Computed values

CsIrPtAs2 in I-4m2, No. 119; DFT (r2SCAN); total magnetic moment per atom: 0.00 μB per atom